Computed values

BiSb2Te4 in R-3m, rhombohedral; rVV10 (remark: doubtful); density of states within about 0.2 eV of the Fermi level: 0.568 states/eV per atom
CeCO in C2/m, monoclinic; r2SCAN; density of states within about 0.2 eV of the Fermi level: 1.504 states/eV per atom
HfTaIr6 in Fm-3m, cubic; PBEsol; density of states within about 0.2 eV of the Fermi level: 0.523 states/eV per atom
Rh2GeAs in Pmc21, orthorhombic; r2SCAN+SOC; density of states within about 0.2 eV of the Fermi level: 0.173 states/eV per atom
AuAl8 in I4/mmm, tetragonal, biaxial ε_∥ = -0.75%, (100) plane; WC; density of states within about 0.2 eV of the Fermi level: 0.328 states/eV per atom
VNi3Se4 in P-42m, tetragonal; r2SCAN; density of states within about 0.2 eV of the Fermi level: 1.023 states/eV per atom
LaCoPtSi2 in P4/nmm, tetragonal, lattice parameters set to LaIrPtSi2 values; HSE03; density of states within about 0.2 eV of the Fermi level: 0.437 states/eV per atom; spin polarisation near the Fermi level: -3.43 %; largest spin moment on one atom: 1.111 μB
Cu3CS4 in I-42m, tetragonal; r2SCAN (remark: doubtful: the average over energy may be far from the value at the Fermi level itself, and can even change the other way); density of states within about 0.2 eV of the Fermi level: 0.627 states/eV per atom
SnTe2 in P63mc, hexagonal, +1.5% [0001] uniaxial strain; HSE06+D3(BJ); density of states within about 0.2 eV of the Fermi level: 0.218 states/eV per atom
NdPt2SiGe in I4mm, tetragonal, +1.2% shear, axes [001] and [100]; MS0; density of states within about 0.2 eV of the Fermi level: 0.768 states/eV per atom; spin polarisation near the Fermi level: 0.90 %; largest spin moment on one atom: 2.655 μB
HfMnCoRh in F-43m, cubic; LDA; density of states within about 0.2 eV of the Fermi level: 0.576 states/eV per atom; mean Fermi velocity: 2.992 10⁵ m/s; spin polarisation near the Fermi level: -3.07 %; largest spin moment on one atom: 3.490 μB
CoIr3Ge2 in P-6m2, at 2 GPa; PBEsol; density of states within about 0.2 eV of the Fermi level: 0.609 states/eV per atom
CoCuAl2 in I4/mmm, tetragonal, +1% [110] uniaxial strain; WC; density of states within about 0.2 eV of the Fermi level: 0.480 states/eV per atom
Co4Ni in Immm, -1.6% biaxial strain in the (100) plane; PBEsol; density of states within about 0.2 eV of the Fermi level: 1.075 states/eV per atom; spin polarisation near the Fermi level: -71.89 %; largest spin moment on one atom: 1.605 μB; energy relative to the unstrained cell: 8.191 meV/atom; mean in-plane stress, positive in tension: -7.975 GPa
PbTe in I4/mmm; rVV10; density of states within about 0.2 eV of the Fermi level: 0.131 states/eV per atom
Fe2Pd3Ni3 in Pmmm, orthorhombic; LDA; density of states within about 0.2 eV of the Fermi level: 0.860 states/eV per atom; spin polarisation near the Fermi level: -62.15 %; shear modulus (Hill average): 98.02 GPa; Young's modulus (Hill average): 257.7 GPa; largest spin moment on one atom: 3.007 μB; magnetocrystalline anisotropy (positive for an easy axis): 0.025 meV/atom
HfNb2P in Cmcm, at 10 GPa; LDA; density of states within about 0.2 eV of the Fermi level: 0.474 states/eV per atom
CoPd2PtTe6 in R-3, rhombohedral; PBEsol; density of states within about 0.2 eV of the Fermi level: 0.480 states/eV per atom
TaW7 in P4/mmm, tetragonal; HSE06; density of states within about 0.2 eV of the Fermi level: 0.256 states/eV per atom
PtZn8 in I4/mmm, +2% biaxial strain in the (001) plane; r2SCAN; density of states within about 0.2 eV of the Fermi level: 0.243 states/eV per atom; mean in-plane stress, positive in tension: 2.174 GPa
Hf3Ni3Ge2Si in P-62m, +3.6% biaxial strain in the (10-10) plane; HSE06; density of states within about 0.2 eV of the Fermi level: 0.236 states/eV per atom
hexagonal Mn3Ge, +0.75% [0001] uniaxial strain; r2SCAN; density of states within about 0.2 eV of the Fermi level: 0.730 states/eV per atom; largest spin moment on one atom: 3.523 μB; energy relative to the unstrained cell: 0.549 meV/atom; uniaxial stress, positive in tension: 1.154 GPa [experiment: unstrained Mn3Ge (D0_19, P63/mmc): ordered moment = 2.4 μB (for Mn, 77 K, composition Mn3.4Ge)]
Mg4Sc5Ni in P4/mmm, tetragonal, +2% [001] uniaxial strain; r2SCAN; density of states within about 0.2 eV of the Fermi level: 0.853 states/eV per atom; energy relative to the unstrained cell: 1.157 meV/atom; uniaxial stress, positive in tension: 0.828 GPa
Pd5SnPb in P4/mmm, tetragonal, +1% [001] uniaxial strain; PBEsol; density of states within about 0.2 eV of the Fermi level: 0.248 states/eV per atom; energy relative to the unstrained cell: 0.481 meV/atom; uniaxial stress, positive in tension: 0.956 GPa
HgSe in P63/mmc, hexagonal; vdW-DF3-opt1; density of states within about 0.2 eV of the Fermi level: 0.448 states/eV per atom; mean Fermi velocity: 2.539 10⁵ m/s
Br in I4/mmm, tetragonal; LDA (VWN); density of states within about 0.2 eV of the Fermi level: 0.445 states/eV per atom; mean Fermi velocity: 12.32 10⁵ m/s
LaAgZn2 in Fm-3m, cubic; PBEsol; density of states within about 0.2 eV of the Fermi level: 0.405 states/eV per atom; mean Fermi velocity: 4.842 10⁵ m/s; shear modulus (Hill average): 18.23 GPa; Young's modulus (Hill average): 50.55 GPa; elastic constant C11: 100.5 GPa; elastic constant C12: 61.04 GPa
TaW2S6 in Cm, monoclinic, +1.6% [010] uniaxial strain, lateral dimensions fixed; rev-vdW-DF2; density of states within about 0.2 eV of the Fermi level: 0.313 states/eV per atom; energy relative to the unstrained cell: 2.919 meV/atom; uniaxial stress, positive in tension: 3.388 GPa
PdCo2Pt5Ni2 in P2/m, monoclinic, -2% [100] uniaxial strain; r2SCAN; density of states within about 0.2 eV of the Fermi level: 0.835 states/eV per atom; spin polarisation near the Fermi level: -52.14 %; largest spin moment on one atom: 2.200 μB; energy relative to the unstrained cell: 4.692 meV/atom; uniaxial stress, positive in tension: -5.648 GPa
TaMo6 in R-3m, rhombohedral; r2SCAN; density of states within about 0.2 eV of the Fermi level: 0.463 states/eV per atom; energy relative to the I4/mmm structure: 3.53 meV/atom
FeCo3N in Pm-3m, +2.4% uniaxial strain along [110]; HSE06; density of states within about 0.2 eV of the Fermi level: 0.095 states/eV per atom; spin polarisation near the Fermi level: -32.86 %; largest spin moment on one atom: 3.408 μB
Nb4GaC2 in R-3m, rhombohedral; N12; density of states within about 0.2 eV of the Fermi level: 0.424 states/eV per atom